DFT results

* hexagonal Hf2S(0001)/cementite-type Cr3C(010) interface: r2SCAN+rVV10 work per unit area to separate the interface into two free surfaces 4.94 J m⁻², d_min (film–substrate) 2.43 angstrom, contact potential difference Φ(Hf2S) − Φ(Cr3C) -0.334 eV
* SnSbTe3 in No. 11: r²SCAN first-step mass gain due to Mg uptake 1.0 %